Calculations on Ti$_{2}$Si$_{3}$As (I$\bar{4}$m2) with r2SCAN meta-GGA yield a magnetic moment of 0.00 μB/atom.
With r2SCAN+rVV10, we obtain for CdMg$_{3}$S$_{4}$ (Pmn2$_{1}$) a magnetic moment of 0.00 μB/atom.